DFT results

tetragonal ZrSiSe(001) on tetragonal TlAlF4(001) by r2SCAN+rVV10 with HSE06 band edges (remark: this method failed a lab check: a barrier's change between two metals on one substrate) -> n-type Schottky barrier 3.07 eV, p-type Schottky barrier 2.20 eV
face-centered cubic Al(111) on orthorhombic Ca2Ge(001) by r2SCAN+rVV10 with HSE06 band edges (remark: this method failed a lab check: a barrier's change between two metals on one substrate) -> n-type Schottky barrier 0.627 eV, p-type Schottky barrier 0.0677 eV
tetragonal CuAl2(110) on cubic TiCoSb(110) by r2SCAN+rVV10 with HSE06 band edges (remark: this method failed a lab check: a barrier's change between two metals on one substrate) -> n-type Schottky barrier 0.499 eV, p-type Schottky barrier 0.901 eV
tetragonal FePt(001) on orthorhombic Ba2PdF6(100) by r2SCAN+rVV10 with HSE06 band edges (remark: this method failed a lab check: a barrier's change between two metals on one substrate) -> n-type Schottky barrier 1.78 eV, p-type Schottky barrier 2.25 eV
tetragonal MoB(001) on trigonal SrZn2As2(0001) by r2SCAN+rVV10 with HSE06 band edges (remark: this method failed a lab check: a barrier's change between two metals on one substrate) -> n-type Schottky barrier 0.186 eV, p-type Schottky barrier 0.902 eV
tetragonal WSi2(101) on cubic LaAlO3(110), fit 2 by r2SCAN+rVV10 with HSE06 band edges (remark: this method failed a lab check: a barrier's change between two metals on one substrate) -> n-type Schottky barrier 0.563 eV, p-type Schottky barrier 4.31 eV
tetragonal PdHg(110) on monoclinic Te2O5(001) by r2SCAN+rVV10 with HSE06 band edges (remark: this method failed a lab check: a barrier's change between two metals on one substrate) -> n-type Schottky barrier 0.254 eV, p-type Schottky barrier 3.08 eV
B1 LaBi(100) on hexagonal InGaO3(10-12) by r2SCAN+rVV10 with HSE06 band edges (remark: this method failed a lab check: a barrier's change between two metals on one substrate) -> n-type Schottky barrier -0.369 eV, p-type Schottky barrier 3.67 eV
Fm-3m Al(100) on Pnma YScO3(001), fit 4 by r2SCAN+rVV10 with HSE06 band edges (remark: this method failed a lab check: a barrier's change between two metals on one substrate) -> n-type Schottky barrier 2.03 eV, p-type Schottky barrier 4.27 eV
D0a Cu3Al(001) on cubic SrTiO3(110) by r2SCAN+rVV10 with HSE06 band edges (remark: this method failed a lab check: a barrier's change between two metals on one substrate) -> n-type Schottky barrier 0.0882 eV, p-type Schottky barrier 3.25 eV
Fm-3m Au(110) on Fd-3m ZnGa2O4(110), fit 3 by r2SCAN+rVV10 with HSE06 band edges (remark: this method failed a lab check: a barrier's change between two metals on one substrate) -> n-type Schottky barrier 1.40 eV, p-type Schottky barrier 3.02 eV
orthorhombic TiSi(001) on tetragonal BaMoO4(112), fit 2 by r2SCAN+rVV10 with HSE06 band edges (remark: this method failed a lab check: a barrier's change between two metals on one substrate) -> n-type Schottky barrier 0.827 eV, p-type Schottky barrier 4.70 eV
TiN on top of SiGe(001) by r2SCAN with HSE06 band edges (remark: this method failed a lab check: a barrier's change between two nitrides or other such compounds on Si or Ge) -> n-type Schottky barrier 1.01 eV, p-type Schottky barrier 0.0290 eV
cubic VN(100) on tetragonal AgLaOS(001) by r2SCAN+rVV10 with HSE06 band edges (remark: this method failed a lab check: a barrier's change between two metals on one substrate) -> n-type Schottky barrier 1.76 eV, p-type Schottky barrier 0.638 eV
Lu3Si5 on top of Ge(110) by r2SCAN with HSE06 band edges -> n-type Schottky barrier 0.367 eV, p-type Schottky barrier 0.285 eV
monolayer GeSe on NiAl(110) by r2SCAN+rVV10 with HSE06 band edges (remark: the sheet didn't stay whole; this method failed a lab check: a barrier's change between two contacts, against spectra) -> n-type Schottky barrier 1.17 eV, p-type Schottky barrier 0.697 eV
I4/mcm Nb5Si3(101) on Cmcm Ta3N5(001) by r2SCAN+rVV10 with HSE06 band edges (remark: this method failed a lab check: a barrier's change between two metals on one substrate) -> n-type Schottky barrier 0.278 eV, p-type Schottky barrier 1.96 eV
Bi on top of BeTe(110) by r2SCAN with HSE06 band edges (remark: this method failed a lab check: a barrier's change between two contacts on one III–V crystal; this method failed a lab check: a barrier's change between two nitrides or other such compounds on Si or Ge) -> n-type Schottky barrier 1.35 eV, p-type Schottky barrier 1.06 eV
body-centered cubic Nb(100) on orthorhombic GeAsSe(001) by r2SCAN+rVV10 with HSE06 band edges (remark: this method failed a lab check: a barrier's change between two metals on one substrate) -> n-type Schottky barrier 1.16 eV, p-type Schottky barrier 1.11 eV
P63/mmc Mo2GaC(0001) on Pm-3m LaAlO3(110) by r2SCAN+rVV10 with HSE06 band edges (remark: this method failed a lab check: a barrier's change between two metals on one substrate) -> n-type Schottky barrier 0.650 eV, p-type Schottky barrier 4.22 eV
antifluorite Rh2P(110) on cubic Rb3AuO(110) by r2SCAN+rVV10 with HSE06 band edges (remark: this method failed a lab check: a barrier's change between two metals on one substrate) -> n-type Schottky barrier 0.617 eV, p-type Schottky barrier 0.356 eV
Pm-3m FeRh(110) on P-43m Cu3VS4(110) by r2SCAN+rVV10 with HSE06 band edges (remark: this method failed a lab check: a barrier's change between two metals on one substrate) -> n-type Schottky barrier 0.527 eV, p-type Schottky barrier 1.48 eV
GdSi2 on top of Si(001) by r2SCAN with HSE06 band edges (remark: 4f levels left out) -> n-type Schottky barrier 0.431 eV, p-type Schottky barrier 0.688 eV; vs lab value: GdSi2 on Si: Schottky barrier for electrons = 0.37 eV ((100) face, n-type Si, polycrystalline silicide), Schottky barrier for holes = 0.71 eV (p-type Si, polycrystalline metal)
Fm-3m Au(111) on Pnma GeS(100) by r2SCAN+rVV10 with HSE06 band edges (remark: this method failed a lab check: a barrier's change between two metals on one substrate) -> n-type Schottky barrier 1.05 eV, p-type Schottky barrier 0.638 eV
face-centered cubic Pt(110) on rhombohedral BaTiO3(11-20) by r2SCAN+rVV10 with HSE06 band edges (remark: this method failed a lab check: a barrier's change between two metals on one substrate) -> n-type Schottky barrier 1.03 eV, p-type Schottky barrier 2.63 eV
Pm-3m PrHg(100) on Pm-3m SrZrO3(100) by r2SCAN+rVV10 with HSE06 band edges (remark: this method failed a lab check: a barrier's change between two metals on one substrate; 4f levels left out) -> n-type Schottky barrier 0.618 eV, p-type Schottky barrier 4.23 eV
rhombohedral Bi3Se4(0001) on tetragonal TeO2(101) by r2SCAN+rVV10 with HSE06 band edges (remark: this method failed a lab check: a barrier's change between two metals on one substrate) -> n-type Schottky barrier 1.84 eV, p-type Schottky barrier 2.28 eV
B1 ThSe(100) on bixbyite Dy2O3(110) by r2SCAN+rVV10 with HSE06 band edges (remark: this method failed a lab check: a barrier's change between two metals on one substrate; 4f levels left out) -> n-type Schottky barrier 0.946 eV, p-type Schottky barrier 4.55 eV
tetragonal Ta2Se(001) on hexagonal CdSe(10-10) by r2SCAN+rVV10 with HSE06 band edges (remark: this method failed a lab check: a barrier's change between two metals on one substrate) -> n-type Schottky barrier -0.207 eV, p-type Schottky barrier 1.66 eV
CsCl-type TbMg(100) on cubic ZnS(100), fit 2 by r2SCAN+rVV10 with HSE06 band edges (remark: this method failed a lab check: a barrier's change between two metals on one substrate; 4f levels left out) -> n-type Schottky barrier 1.05 eV, p-type Schottky barrier 2.35 eV
Fm-3m Pt(100) on Fm-3m LiH(100) by r2SCAN+rVV10 with HSE06 band edges (remark: this method failed a lab check: a barrier's change between two metals on one substrate) -> n-type Schottky barrier 0.373 eV, p-type Schottky barrier 3.59 eV
TiSi2(021) [Cmcm] on cubic HfO2(110) by r2SCAN+rVV10 with HSE06 band edges (remark: this method failed a lab check: a barrier's change between two metals on one substrate) -> n-type Schottky barrier 1.42 eV, p-type Schottky barrier 4.01 eV